Simulation summary

| crystal | space group | case | theory | remark | result |
|---|---|---|---|---|---|
| SiO2(101) (α-cristobalite, single SiOH: 4.9 nm⁻²) | - | C atom (in C5H13O2Si; bonded to 3 H and O; one of 2 alike) of the adsorbed product of the step O-H* + Si(nPr)(OMe)3 → O-Si(nPr)(OMe)2* + MeOH, coverage 0.61 per nm² | r²SCAN+rVV10 | the product may have lower forms | length of the C–H bond 1.09 Å; length of the C–O bond 1.43 Å; height relative to the topmost heavy atom of the surface before adsorption 1.7 Å |
| MoO2Cl2 on 4H-SiC(0001) terminated by one H atom per surface Si atom | - | coverage 1.02 per nm², intact | r²SCAN+rVV10 | not checked against measurements | Ead (negative values indicate attraction to the surface) -0.30 eV |
| W self-diffusion along the Σ19 (116)[1-10] symmetric tilt grain boundary in bcc W | - | - | GGA-PBEsol | the same calculation in r2SCAN missed its lab check | diffusion barrier of the W vacancy along [1-10] 1.04 eV; diffusion barrier of the W vacancy along [33-1] 1.18 eV; Em^SIA along [1-10] for W 1.27 eV |
| Ru | P63/mmc | free-standing 1.07 nm thick (0001) film, 5 atomic layers, with 7.9 Cl atoms/nm² adsorbed in an ordered layer on the top face, 300 K, current along [11-20] | PBEsol on rescaled r²SCAN geometries | not checked against measurements; the adsorbed atoms are so close that they probably repel and overlap | ballistic conductance normalised to width 18.9 G₀/nm; Sharvin conductance per unit cross section GSh/A 1.38 ×10¹⁵ S/m²; specific ballistic conductance (G/A) divided by its bulk value 0.938; bulk-normalized conductivity (CRTA, same τ as bulk) 0.658; ballistic conductance relative to the clean film along the same crystal direction 0.763 |
| amorphous phase of In-Ga-Zn-O with 1:3:6 cation stoichiometry | - | O atom (bonded to 1 Ga and 4 Zn; 3.95 Å from the defect) at an O vacancy holding one H (charge +1; as H on metal; the missing O was bonded to 1 Ga and 3 Zn; nearest metals Zn at 1.8 Å, Zn at 1.9 Å, Zn at 2.3 Å, Ga at 2.8 Å and Zn at 3.3 Å) | LAK on r²SCAN geometries | such values missed their lab check; a learned potential made the glass | C_Q (e²qQ/h) of ¹⁷O -2.58 MHz |
| amorphous Al2O3 bearing 7.2 fluorine atoms per square nanometer | - | surface O atom (bonded to Al, and to Ti of the adsorbate; 0.4 Å above the adsorbate-free surface's top heavy atom) beside intact adsorbed TiCl4, coverage 0.90 per nm² | r²SCAN on r²SCAN+rVV10 geometries | one small patch, and a learned potential made the glass; the surface is metastable, as it has a lower form; partly dissociated, with a bond stretched by over 18%; a bond of the surface opens | Bader charge on O in the ground state -1.23 e; q_Bader(O) with the core hole (hole charge included) -0.76 e |
| dicobalt hexacarbonyl tert-butylacetylene adsorbed on bare Mo(110) | - | coverage 0.65 per nm², intact | r²SCAN+rVV10 | partly dissociated, with a bond stretched by over 18% | shortest adsorbate–surface Co–Mo distance 2.48 Å; shortest adsorbate–surface C–Mo distance 2.08 Å; shortest adsorbate–surface O–Mo distance 2.10 Å; largest adsorption-induced change in Co-Co bond length 1.482 Å; largest Δd(Co-C) on adsorption 1.428 Å; largest Δd(C-O) on adsorption 0.193 Å |
| diamond cubic Si | Fd-3m | substitutional Au impurity, charge +1, spin 1, about Cs symmetry, nucleus: Si with 4 Si at 2.35 to 2.36 Å, 5.94 Å from the atom with the most spin, mean of 2 alike | DD-PBE0 on HSE06 geometries | the ground state is unsure | atomic spin population (Voronoi partitioning) 0.033 electrons |
| the gas-phase dissociative ionization e⁻ + NEt → CH3CHN + H⁺ + 2 e⁻ | - | parent molecule: ethylnitrene | B2GP-PLYP-D3(BJ)//ωB97X-D3(BJ) | not checked against measurements | minimum energy thermochemically required for the reaction at 0 K 14.83 eV |
| amorphous InGaZnO4 of low density (5.24 g/cm³) | - | In atom (neighbours O at 2.10, 2.15, 2.20 and 2.32 Å; nearest metal Zn at 3.15 Å; 2.25 Å from the defect) with the most spin in its sphere at an O vacancy holding one H (charge 0; as H on metal; the missing O was bonded to 1 In, 1 Ga and 1 Zn; nearest metals Zn at 2.1 Å, Ga at 2.2 Å, In at 2.3 Å, Zn at 2.8 Å and In at 3.0 Å) | r2SCAN meta-GGA | not checked against measurements; a learned potential made the glass; this method's Ga and In couplings were 30 to 70% too small in two measured radicals; the isotropic part lacks core polarization; this form is never the stable one in HSE06 | ¹¹⁵In isotropic hyperfine coupling constant 6652 MHz; ¹¹⁵In hyperfine interaction along the principal axis of weakest coupling 6569 MHz; ¹¹⁵In HFCC (intermediate-magnitude principal component) 6576 MHz; ¹¹⁵In HFCC (largest-magnitude principal component) 6813 MHz |
| CH4 on hydroxylated h-La2O3(0001) (10.0 OH/nm²) | - | coverage 0.83 per nm², intact | HSE06-D3//r²SCAN+rVV10 | not checked against measurements; one of several forms of this termination; the surface is metastable, as it has a lower form | Ead (negative values indicate attraction to the surface) -0.26 eV |
| amorphous In-Zn oxide (In:Zn = 1:3) | - | O atom (bonded to 1 In and 3 Zn; 2.93 Å from the defect) at an O vacancy holding two H (charge +2; as one H on metal and a hydroxyl; the missing O was bonded to 3 In and 1 Zn; nearest metals Zn at 2.1 Å, In at 2.1 Å, In at 2.2 Å, In at 2.7 Å and Zn at 2.8 Å) | r2SCAN meta-GGA | not checked against measurements; a learned potential made the glass; without the cell's charged background, about 0.2 eV higher per unit of positive charge; with the core hole its sign may differ | O 1s binding energy shift in the initial-state approximation, relative to the O mean in the pristine film -0.05 eV; initial-state O 1s core-level binding energy shift relative to the same atom in the defect-free structure 0.30 eV |
| layered hexagonal (held flat) Ga0.75Sc0.25N with compensating vacancies on 4.17% of the cation sites and compensating vacancies on 4.17% of the N sites | - | stress-free, one quasi-random Ga34Sc12N46 cell | r²SCAN+rVV10 | the same calculation in HSE06 missed its lab check | computed energy band gap (counting any defect levels) 0.91 eV |
| polar orthorhombic Pca2₁ HfO2 with Al on an Hf site paired with a vacant O site at the 180° domain wall on (100) | - | with the tetragonal pattern reversed and the polar layers in register, charge +1, defect at (0, 0, 0) and (0.25, -0.25, 0.25) of the non-polar parent's cell, 3-fold O site, one defect per 51 Å² of wall, wall moving with oxygen crossing the cation plane | PBEsol on r²SCAN+rVV10 geometries | not checked against measurements; the defect changes its form as the wall passes; a layer can be half reversed, so the wall's places are only nominal; the wall slides freely from some places; uncorrected for its images' field, which can attract the wall | Ea for domain-wall motion past the defect (overall, easy direction) 1.110 eV; overall energy barrier for the domain wall to pass the defect, harder direction 1.296 eV |
| LuCd2 | P6/mmm | r2SCAN structure | r²SCAN + SOC + Boltzmann transport with a constant mean free path | the same calculation in r2SCAN missed its lab check; the lattice has imaginary phonons at 295 K in one or more functionals; the mean Hall coefficient's sign depends on the scattering that is assumed | ordinary low-field Hall coefficient RH for B ∥ a at 295 K (negative for electrons) -1.68 ×10⁻¹⁰ m³/C; ordinary weak-field Hall coefficient at 295 K with the field along the c axis (negative for electron-like carriers) 2.66 ×10⁻¹⁰ m³/C; directional mean of the ordinary Hall coefficient for ωcτ ≪ 1 at 295 K (RH < 0 for electrons) -0.236 ×10⁻¹⁰ m³/C |
| indium on the aluminum site near the interface of a-Al2O3 on a-InGaZn4O7 | - | 2.1 Å into the amorphous Al2O3 from interface 1, at a site bonded to 4 O | HISS | one site in one model; shallow levels aren't counted | only stable charge state within the gap of amorphous InGaZn4O7 0.00 e |
| zinc-blende ZnSe | F-43m | Ru on Zn's site | r²SCAN with HSE06 band edges | - | ZPL position for electron capture by a center of charge +1 1.30 eV; lattice relaxation energy for electron capture by the +1 charge state 0.29 eV; mean phonon energy Eph for capture of an electron by the +1 charge state 21 meV; lower bound on the Huang–Rhys factor S for electron capture in charge state +1 13.9; classical barrier height Eb for radiationless electron capture at defect charge +1 0.87 eV; spectral width of the emission at T = 300 K (e⁻ capture, initial q = +1) 0.30 eV |
| bixbyite In2O3 | Ia-3 | La on In's site, C2-symmetric In site, neutral | GGA-PBEsol | - | minimum principal value of the onsite force-constant tensor Φii of the lanthanum atom 11.9 eV/Å²; intermediate principal on-site spring constant k_mid of lanthanum 15.4 eV/Å²; La self-force constant along the stiffest principal axis 18.2 eV/Å² |
| atomic N on the Si-terminated MnP-type RhSi(011) surface | - | axes b < a < c, 1.3 N atoms/nm², most stable site | rev-vdW-DF2 | - | lowest of the three N normal-mode frequencies in a rigid host 261 cm^-1; second lowest of the three N normal-mode frequencies in a rigid host 445 cm^-1; ν_max(N) (highest of 3 modes, fixed host) 555 cm^-1 |
| Langmuir–Hinshelwood step RhCl₃* + BH₂* → RhCl₂* + BH₂Cl* on Rh(111) | - | - | rev-vdW-DF2 | this method missed its lab check | barrier height from the separately adsorbed reactants 0.47 eV |
| porous OSG low-k dielectric (SiCOH) with Si:CH3 = 3:2 (represented by Si27C18O45H54) | - | reaction Si-CH3 + HCl → Si-Cl + CH4 of one molecule with one Si-CH3 bond, at one 1.84 Å bond picked for a low transition state, with the attacked Si bonded to O at 1.61, O at 1.63, O at 1.63 and C at 1.84 Å, and the leaving C to 3 H and 1 Si at angles of 111°, 111° and 112° to the bond | transition-state theory on r²SCAN+rVV10 | not checked against measurements; the glass is a bond-switching model; no tunnelling or back reaction | log10 of the pre-exponential factor in s⁻¹ at 25 °C, including the zero-point contribution 11.8; common logarithm of the rate constant in s⁻¹ at T = 400 °C, given a molecule neighboring the bond -2.0; log10(r/s⁻¹) for the per-bond rate r at 400 °C and an equilibrium gas pressure of 1 bar -5.6; log10 of the pre-exponential factor in s⁻¹ at 400 °C, including the zero-point contribution 11.8; common logarithm of the rate constant in s⁻¹ at T = 900 °C, given a molecule neighboring the bond 3.9; log10(r/s⁻¹) for the per-bond rate r at 900 °C and an equilibrium gas pressure of 1 bar -0.8 |
| cubic zinc-blende GaN with 33.3% of the cations substituted by Mg and 16.7% by Ta | - | stress-free, one quasi-random Ga24Mg16Ta8N48 cell | GGA-PBEsol | not checked against measurements | lattice constant a 4.626 Å |
| manganese at the Σ13 (320)[001] symmetric tilt boundary of face-centered cubic Cu | - | substituting on the most open Cu site, one solute atom per 0.69 nm² | r2SCAN meta-GGA | this method missed its lab check | segregation energy relative to a substitutional site in bulk Cu (negative = favorable segregation) -0.43 eV |
| beta-Ga2O3 | C2/m | S on O's site next to a vacancy of O, charge 0, on the O site with 3 Ga at 1.84 to 1.94 Å, atom: S with 3 Ga at 2.23 to 2.27 Å and 4 O at 2.84 to 2.87 Å, part of the defect | PBEsol ΔSCF on r²SCAN geometries | such values missed their lab check, which had only other elements | S 2p BE shift referenced to the sulfur-on-oxygen defect with charge 0 -0.31 eV |
| unsupported (011) nanosheet comprising 8 cationic layers of orthorhombic Pca21-ZrO2 | - | polar axis c, with 1 × (3 O replaced by 2 N) on each face per 38 Å² cell | r²SCAN+rVV10 | not checked against measurements; includes the effect of the field from its faces' net charge; it may have no barrier to the lower form; rough, as the bare film leaves this phase; only metastable | reaction energy ΔE of the bare slab with NH3, giving off H2O, per 3 O removed and 2 N incorporated (ΔE < 0 favourable) 5.220 eV |
| amorphous phase of In-Ga-Zn-O with 2:1:1 cation stoichiometry | - | O atom (neighbours Zn at 1.90 Å (which has 4 O), Zn at 2.01 Å (4 O), In at 2.17 Å (5 O), In at 2.25 Å (5 O); 2.56 Å from the defect) at an O vacancy holding two H (charge 0; as two H on metals; the missing O was bonded to 1 In, 1 Ga and 2 Zn; nearest metals In at 1.9 Å, Ga at 2.0 Å, Zn at 2.1 Å, Zn at 2.2 Å and Zn at 3.6 Å) | r²SCAN ΔSCF | not checked against measurements; a learned potential made the glass | EB(O 1s) − ⟨EB(O 1s, defect-free film)⟩ 0.12 eV |
| cubic NiSi2 | Fm-3m | Ni lattice sites left vacant at random, 2.9 per 100 lattice sites, or 9% of the Ni sites, atoms at rest, averaged over directions | LDA + Kubo-Greenwood on PBEsol geometries | not checked against measurements | ρ_res 27.7 μΩ-cm; specific residual resistivity of the defects ρ0/c 9.6 μΩ cm per % of sites |
| substrate-free film of 8 cation planes cut parallel to (100) from a halite-type MgO crystal (Fm-3m) | - | 2×2 cell, with 2 NH3 taken up on each face per 35 Å² cell | r²SCAN+rVV10 | the same calculation in HSE06 missed its lab check; sensitive to the arrangement of H; the k-mesh can miss a band edge | ionization energy from the bulk VBM averaged over both surfaces 3.55 eV |
| P42/nmc-phase HfO2 whose cation sites are 6.25% Sc and whose anion sites are 3.12% F | - | stress-free, one quasi-random Hf30Sc2O62F2 cell | DFT-LDA | not checked against measurements | shortest axis of the pseudocubic unit cell 5.008 Å; middle pseudocubic lattice parameter 5.009 Å; longest pseudocubic lattice constant 5.107 Å |
| reactant-side complex (gas-phase ligand exchange, MoO2F2 + AlCl3 → MoO2ClF + AlCl2F) | - | singlet | PW6B95-D3(BJ)//ωB97X-D3(BJ) | not checked against measurements | enthalpy relative to the separated reactants at 298 K -102.9 kJ mol⁻¹ |
| orthorhombic Si2N2O | Cmc21 | substitutional Cu on the Si site, charge 0, spin 3/2, about C1 symmetry, nucleus: Cu with 1 O at 1.81 Å and 3 N at 1.87 to 1.89 Å, part of the defect and with the most spin | DD-PBE0 on HSE06 geometries | transition-metal guests' couplings missed their lab check; the orbital term is left out, and may be large | ⁶³Cu anisotropic hyperfine constant b (A∥ = a + 2b) 35.4 MHz |
| [NbO2(OH)3]2- in aqueous media | - | distorted trigonal bipyramidal, singlet | ωB97M-V/SMD//B3LYP-D4 with no outer waters | - | HOMO energy level (E_HOMO) -9.472 eV; lowest virtual orbital energy εL (possibly a diffuse state) 0.938 eV; Gibbs energy of solvation in a continuum solvent -938.4 kJ mol⁻¹; total dipole moment (COM origin) 3.93 D |